DFT results

gaseous Au(PH3), name: (phosphine)gold by CCSD(T)//ωB97X-D3(BJ) (remark: not checked against measurements) -> vertical ionisation energy (VIE) 6.71 eV, adiabatic ionization energy 6.55 eV, EA_vert 0.83 eV, adiabatic electron affinity (EA_a) 1.61 eV, anion vertical electron detachment energy (VEDE) 2.36 eV
gaseous Zr(NEtMe), name: (ethylmethylamido)zirconium by r2SCAN-D4//ωB97X-D3(BJ) (remark: not checked against measurements; a ground state's spin is unsure) -> vertical ionisation energy (VIE) 5.50 eV, adiabatic ionisation potential (AIP) for forming the rearranged cation 5.38 eV, EA_vert 0.51 eV, adiabatic electron affinity (EA_a) 0.61 eV